Simulation summary

antiperovskite InLa3O by r2SCAN+rVV10 → mass per unit volume 7.01 g cm⁻³, energy relative to competing phases -75 meV/atom, crystal binding energy relative to isolated atoms 5.26 eV per atom, density of states at the Fermi level 0.52 per eV per atom
Pd2ZrLu (P4/nmm) by r²SCAN → mass per unit volume 10.27 g cm⁻³, energy relative to competing phases 25 meV/atom, crystal binding energy relative to isolated atoms 5.34 eV per atom, density of states at the Fermi level 0.52 per eV per atom
RbCaBi2O6 (Pmc21) by r²SCAN → mass per unit volume 7.14 g cm⁻³, crystal binding energy relative to isolated atoms 4.05 eV per atom, density of states at the Fermi level 0.112 per eV per atom
Cs2KAlO3 (C2/m) by r²SCAN → mass per unit volume 4.32 g cm⁻³, crystal binding energy relative to isolated atoms 4.15 eV per atom
Mo6SnS8 Chevrel phase by r²SCAN → mass per unit volume 5.57 g cm⁻³, energy relative to competing phases 29 meV/atom, crystal binding energy relative to isolated atoms 4.80 eV per atom, density of states at the Fermi level 0.70 per eV per atom
OsMn (Pm-3m) by r²SCAN → mass per unit volume 15.13 g cm⁻³, crystal binding energy relative to isolated atoms 5.73 eV per atom, density of states at the Fermi level 0.431 per eV per atom
Pb2CsF5 (I4/mcm) by r²SCAN → mass per unit volume 6.47 g cm⁻³, energy relative to competing phases 42 meV/atom, crystal binding energy relative to isolated atoms 3.95 eV per atom
L12 Pd3Ti by r²SCAN → mass per unit volume 10.33 g cm⁻³, energy relative to competing phases 9 meV/atom, crystal binding energy relative to isolated atoms 4.90 eV per atom, density of states at the Fermi level 0.30 per eV per atom
Al7N5 (P3m1) by r²SCAN → mass per unit volume 3.02 g cm⁻³, energy relative to competing phases 116 meV/atom, crystal binding energy relative to isolated atoms 5.33 eV per atom, density of states at the Fermi level 0.12 per eV per atom
Sn3Pd2Ni10Te2 (I4mm) by r²SCAN → mass per unit volume 9.47 g cm⁻³, energy relative to competing phases 64 meV/atom, crystal binding energy relative to isolated atoms 4.22 eV per atom, density of states at the Fermi level 0.43 per eV per atom
Be2InF7 (P21) by r2SCAN+rVV10 → mass per unit volume 3.27 g cm⁻³, energy relative to competing phases 32 meV/atom, crystal binding energy relative to isolated atoms 4.88 eV per atom
ordered Cd0.75Zn0.25 (P63/mmc) by r²SCAN → mass per unit volume 8.24 g cm⁻³, energy relative to competing phases 55 meV/atom, crystal binding energy relative to isolated atoms 1.12 eV per atom, density of states at the Fermi level 0.23 per eV per atom
ε-NbN (P63/mmc) by r²SCAN → mass per unit volume 8.21 g cm⁻³, energy relative to competing phases 246 meV/atom, crystal binding energy relative to isolated atoms 6.70 eV per atom, density of states at the Fermi level 0.57 per eV per atom; vs measured: NbN (NaCl type, Fm-3m): density = 8.4 g/cm³; NbN (phase not stated): cohesive energy = 7.51 eV per atom
Be2CaN2 (I4/mcm) by r²SCAN → mass per unit volume 2.73 g cm⁻³, energy relative to competing phases -92 meV/atom, crystal binding energy relative to isolated atoms 5.13 eV per atom
Hf2CsP3 (P-3m1) by r2SCAN+rVV10 → mass per unit volume 6.94 g cm⁻³, energy relative to competing phases 61 meV/atom, crystal binding energy relative to isolated atoms 5.24 eV per atom, density of states at the Fermi level 0.19 per eV per atom
LuSF (R-3m) by r²SCAN → mass per unit volume 6.82 g cm⁻³, energy relative to competing phases 15 meV/atom, crystal binding energy relative to isolated atoms 5.95 eV per atom; vs measured: LuSF (hexagonal β, P63/mmc): density = 6.73 g/cm³ (X-ray density)
Pd4CdTb8Ba3O20 (I4) by r²SCAN → mass per unit volume 8.43 g cm⁻³, energy relative to competing phases 47 meV/atom
Tm3Cu4Ga4 (Immm) by r²SCAN → mass per unit volume 9.10 g cm⁻³, energy relative to competing phases 41 meV/atom, density of states at the Fermi level 0.69 per eV per atom
Ru2ThGe2 (I4/mmm) by r²SCAN → mass per unit volume 10.56 g cm⁻³, crystal binding energy relative to isolated atoms 6.00 eV per atom, density of states at the Fermi level 0.45 per eV per atom
Ga2Pt2Ge (P63/mmc) by r²SCAN → mass per unit volume 11.63 g cm⁻³, crystal binding energy relative to isolated atoms 4.75 eV per atom, density of states at the Fermi level 0.237 per eV per atom
Th5Sn3 (P63/mcm) by PBE → mass per unit volume 10.10 g cm⁻³, energy relative to competing phases 14 meV/atom, crystal binding energy relative to isolated atoms 5.60 eV per atom, density of states at the Fermi level 0.63 per eV per atom
Li3TeI (P-3m1) by r2SCAN+rVV10 → mass per unit volume 3.43 g cm⁻³, energy relative to competing phases 33 meV/atom, crystal binding energy relative to isolated atoms 2.98 eV per atom
cubic perovskite SnBaO3 by r2SCAN+rVV10 → mass per unit volume 7.23 g cm⁻³, energy relative to competing phases -41 meV/atom, crystal binding energy relative to isolated atoms 5.41 eV per atom; vs measured: density = 7.24 g/cm³
ThAuN (P4/nmm), NSP calculation by r2SCAN+rVV10 → mass per unit volume 12.28 g cm⁻³, crystal binding energy relative to isolated atoms 6.44 eV per atom, density of states at the Fermi level 0.05 per eV per atom
Ti3CsS6 (P-31m) by PBE → mass per unit volume 2.91 g cm⁻³, energy relative to competing phases -49 meV/atom, crystal binding energy relative to isolated atoms 4.94 eV per atom, density of states at the Fermi level 0.46 per eV per atom
RuNiNdSbAs (P4/nmm) by r²SCAN → mass per unit volume 8.83 g cm⁻³, energy relative to competing phases 49 meV/atom, density of states at the Fermi level 0.61 per eV per atom
Eu2PaO4Cl (P4/mmm) by r²SCAN → mass per unit volume 7.78 g cm⁻³, energy relative to competing phases 8 meV/atom, crystal binding energy relative to isolated atoms 6.39 eV per atom, density of states at the Fermi level 0.15 per eV per atom
BiTh2N2 (I4/mmm) by r²SCAN → mass per unit volume 9.94 g cm⁻³, energy relative to competing phases -171 meV/atom, crystal binding energy relative to isolated atoms 6.47 eV per atom, density of states at the Fermi level 0.16 per eV per atom; vs measured: density = 10.3 g/cm³ (U2N2Sb type, body-centered tetragonal, X-ray density)
Ge3Ir2Te3 (R-3) by r²SCAN → mass per unit volume 8.95 g cm⁻³, energy relative to competing phases -44 meV/atom, crystal binding energy relative to isolated atoms 4.49 eV per atom
RhGe2 (Cmce) by r²SCAN → mass per unit volume 8.46 g cm⁻³, energy relative to competing phases 66 meV/atom, crystal binding energy relative to isolated atoms 4.71 eV per atom, density of states at the Fermi level 0.37 per eV per atom
Zn3AsI3 (Pm) by r²SCAN → mass per unit volume 4.95 g cm⁻³, energy relative to competing phases -6 meV/atom, crystal binding energy relative to isolated atoms 2.13 eV per atom
ThPbF8 (P-1) by r²SCAN → mass per unit volume 6.90 g cm⁻³, energy relative to competing phases 24 meV/atom, crystal binding energy relative to isolated atoms 4.82 eV per atom